Ga4AlAsBi4 [R3m], on the lattice of Ga4AlAsSb4
functional: HSE06
density of electronic states g(E) within roughly 0.2 eV on either side of the Fermi level: 0.032 states/eV per atom

Zn2AlIn3O8 [R-3m]
functional: PBEsol
B0: 157 GPa